DFT results

According to r2SCAN, La2PtIn3 in P63/mmc has an imaginary part of the interband dielectric function at 0.5 eV of 61, an imaginary part of the interband dielectric function at 0.75 eV of 52, an imaginary part of the interband dielectric function at 1 eV of 35, an imaginary part of the interband dielectric function at 1.25 eV of 27, an imaginary part of the interband dielectric function at 1.5 eV of 25 and an imaginary part of the interband dielectric function at 2 eV of 25.
At the r2SCAN level, Ga$_{2}$InPd$_{2}$Sr in P$\bar{3}$m1 shows an imaginary part of the interband dielectric function at 3 eV of 8.3 and an imaginary part of the interband dielectric function at 5 eV of 4.8.
At the r2SCAN level, Ga$_{6}$InMg in P4/mmm shows an imaginary part of the interband dielectric function at 3 eV of 5.8 and an imaginary part of the interband dielectric function at 5 eV of 1.2.
At the r2SCAN level, Ta$_{4}$GeC$_{2}$Sb in P$\bar{6}$m2 shows an imaginary part of the interband dielectric function at 3 eV of 17 and an imaginary part of the interband dielectric function at 5 eV of 12.
At the r2SCAN level, Al$_{4}$Pd$_{13}$Y$_{6}$ in Im$\bar{3}$m shows an imaginary part of the interband dielectric function at 0.5 eV of 76, an imaginary part of the interband dielectric function at 0.75 eV of 59, an imaginary part of the interband dielectric function at 1 eV of 56, an imaginary part of the interband dielectric function at 1.25 eV of 26, an imaginary part of the interband dielectric function at 1.5 eV of 17 and an imaginary part of the interband dielectric function at 2 eV of 14.
At the r2SCAN level, BaPd in Pnma shows an imaginary part of the interband dielectric function at 3 eV of 11 and an imaginary part of the interband dielectric function at 5 eV of 3.7.
At the r2SCAN level, TiHf$_{3}$As$_{4}$ in P3m1 shows an imaginary part of the interband dielectric function at 3 eV of 11 and an imaginary part of the interband dielectric function at 5 eV of 9.5.
According to r2SCAN+rVV10, Y$_{6}$Sb$_{5}$S in C2/m has an imaginary part of the interband dielectric function at 3 eV of 10 and an imaginary part of the interband dielectric function at 5 eV of 9.9.
According to r2SCAN, Ca8AuIn2 in C2/m has an imaginary part of the interband dielectric function at 3 eV of 4.9 and an imaginary part of the interband dielectric function at 5 eV of 3.4.
According to r2SCAN, Zn$_{3}$Ag$_{2}$ in R$\bar{3}$m has an imaginary part of the interband dielectric function at 0.5 eV of 98, an imaginary part of the interband dielectric function at 0.75 eV of 62, an imaginary part of the interband dielectric function at 1 eV of 32, an imaginary part of the interband dielectric function at 1.25 eV of 29, an imaginary part of the interband dielectric function at 1.5 eV of 16 and an imaginary part of the interband dielectric function at 2 eV of 12.
According to r2SCAN, GaY$_{2}$S in Cmcm has an imaginary part of the interband dielectric function at 3 eV of 5.7 and an imaginary part of the interband dielectric function at 5 eV of 6.4.
According to r2SCAN, Pt3Al in P4/mbm has an imaginary part of the interband dielectric function at 0.5 eV of 55, an imaginary part of the interband dielectric function at 0.75 eV of 50, an imaginary part of the interband dielectric function at 1 eV of 36, an imaginary part of the interband dielectric function at 1.25 eV of 26, an imaginary part of the interband dielectric function at 1.5 eV of 23 and an imaginary part of the interband dielectric function at 2 eV of 31.
According to r2SCAN, AlGa$_{14}$In in Amm2 has an imaginary part of the interband dielectric function at 3 eV of 4.4 and an imaginary part of the interband dielectric function at 5 eV of 0.89.
According to r2SCAN, Cu₂TbSi₂ in I4/mmm, no. 139 has an imaginary part of the interband dielectric function at 3 eV of 15 and an imaginary part of the interband dielectric function at 5 eV of 9.9.
At the r2SCAN level, SnZn$_{2}$Ag$_{8}$ in P2/m shows an imaginary part of the interband dielectric function at 3 eV of 7.4 and an imaginary part of the interband dielectric function at 5 eV of 3.3.
According to r2SCAN, CaZnGe in P63/mmc has an imaginary part of the interband dielectric function at 0.5 eV of 12, an imaginary part of the interband dielectric function at 0.75 eV of 16, an imaginary part of the interband dielectric function at 1 eV of 15, an imaginary part of the interband dielectric function at 1.25 eV of 5.3, an imaginary part of the interband dielectric function at 1.5 eV of 7.3 and an imaginary part of the interband dielectric function at 2 eV of 21.
According to r2SCAN, Ag$_{4}$Sr$_{3}$Ba$_{3}$ in Amm2 has an imaginary part of the interband dielectric function at 0.5 eV of 63, an imaginary part of the interband dielectric function at 0.75 eV of 47, an imaginary part of the interband dielectric function at 1 eV of 36, an imaginary part of the interband dielectric function at 1.25 eV of 22, an imaginary part of the interband dielectric function at 1.5 eV of 15 and an imaginary part of the interband dielectric function at 2 eV of 8.0.
At the r2SCAN level, CoTaHf in Fmmm shows an imaginary part of the interband dielectric function at 3 eV of 18 and an imaginary part of the interband dielectric function at 5 eV of 8.8.
According to r2SCAN, Au$_{5}$Sr$_{2}$Si$_{3}$ in Ibam has an imaginary part of the interband dielectric function at 0.5 eV of 111, an imaginary part of the interband dielectric function at 0.75 eV of 64, an imaginary part of the interband dielectric function at 1 eV of 38, an imaginary part of the interband dielectric function at 1.25 eV of 25, an imaginary part of the interband dielectric function at 1.5 eV of 20 and an imaginary part of the interband dielectric function at 2 eV of 15.
At the r2SCAN level, CoTh in Cmcm shows an imaginary part of the interband dielectric function at 3 eV of 20 and an imaginary part of the interband dielectric function at 5 eV of 11.
According to r2SCAN, LaPd3Se4 in Pm-3n has an imaginary part of the interband dielectric function at 0.5 eV of 20, an imaginary part of the interband dielectric function at 0.75 eV of 7.4, an imaginary part of the interband dielectric function at 1 eV of 6.7, an imaginary part of the interband dielectric function at 1.25 eV of 7.1, an imaginary part of the interband dielectric function at 1.5 eV of 9.4 and an imaginary part of the interband dielectric function at 2 eV of 13.
According to r2SCAN, Nb$_{3}$CaSr$_{4}$O$_{12}$ in Im$\bar{3}$m has an imaginary part of the interband dielectric function at 0.5 eV of 0.62, an imaginary part of the interband dielectric function at 0.75 eV of 0.00, an imaginary part of the interband dielectric function at 1 eV of 0.00, an imaginary part of the interband dielectric function at 1.25 eV of 0.05, an imaginary part of the interband dielectric function at 1.5 eV of 0.33 and an imaginary part of the interband dielectric function at 2 eV of 0.11.
At the r2SCAN level, Al$_{6}$AgCu$_{5}$ in P2/m shows an imaginary part of the interband dielectric function at 0.5 eV of 57, an imaginary part of the interband dielectric function at 0.75 eV of 37, an imaginary part of the interband dielectric function at 1 eV of 47, an imaginary part of the interband dielectric function at 1.25 eV of 47, an imaginary part of the interband dielectric function at 1.5 eV of 46 and an imaginary part of the interband dielectric function at 2 eV of 40.
According to r2SCAN, Nb8RhSi2Sb4 in I-42m has an imaginary part of the interband dielectric function at 3 eV of 15 and an imaginary part of the interband dielectric function at 5 eV of 12.
According to r2SCAN, Ca2In3Si2 in C2/m has an imaginary part of the interband dielectric function at 3 eV of 13 and an imaginary part of the interband dielectric function at 5 eV of 5.3.
According to r2SCAN, In$_{4}$AuSr$_{5}$ in P4/mmm has an imaginary part of the interband dielectric function at 3 eV of 6.1 and an imaginary part of the interband dielectric function at 5 eV of 4.4.
According to r2SCAN, L12 Pd$_{3}$Y in Pm$\bar{3}$m has an imaginary part of the interband dielectric function at 3 eV of 23 and an imaginary part of the interband dielectric function at 5 eV of 11.
According to r2SCAN, PtNi$_{2}$Si in Fmmm has an imaginary part of the interband dielectric function at 3 eV of 13 and an imaginary part of the interband dielectric function at 5 eV of 7.4.
At the r2SCAN level, HfZrZn in Fmmm shows an imaginary part of the interband dielectric function at 0.5 eV of 90, an imaginary part of the interband dielectric function at 0.75 eV of 56, an imaginary part of the interband dielectric function at 1 eV of 52, an imaginary part of the interband dielectric function at 1.25 eV of 39, an imaginary part of the interband dielectric function at 1.5 eV of 31 and an imaginary part of the interband dielectric function at 2 eV of 23.
At the r2SCAN level, SnPtNi$_{4}$ in P6/mmm shows an imaginary part of the interband dielectric function at 3 eV of 8.9 and an imaginary part of the interband dielectric function at 5 eV of 7.1.
According to r2SCAN, NiEu$_{2}$H$_{6}$ in I4/mmm has an imaginary part of the interband dielectric function at 0.5 eV of 22, an imaginary part of the interband dielectric function at 0.75 eV of 18, an imaginary part of the interband dielectric function at 1 eV of 12, an imaginary part of the interband dielectric function at 1.25 eV of 3.0, an imaginary part of the interband dielectric function at 1.5 eV of 1.1 and an imaginary part of the interband dielectric function at 2 eV of 1.3.
According to r2SCAN, SnAlTi$_{4}$N$_{2}$ in P$\bar{6}$m2 has an imaginary part of the interband dielectric function at 3 eV of 13 and an imaginary part of the interband dielectric function at 5 eV of 12.